{"compound": "rock salt cesium bromide", "method": "WC", "calculated Eg [eV]": 4.4, "lab value": "CsBr (Pm-3m): band gap 7.3 eV"}
{"compound": "HfZrCl8", "space_group": "P2", "method": "HSE06", "calculated Eg [eV]": 4.9}
{"compound": "L13 Pt3Cu", "system": "at the lattice parameters of Pt3Pd", "method": "revPBE", "calculated Eg [eV]": 0.0}
{"compound": "Bi2S3", "system": "sheet, on the lattice of Bi2Se3", "method": "revPBE+D3", "calculated Eg [eV]": 0.8}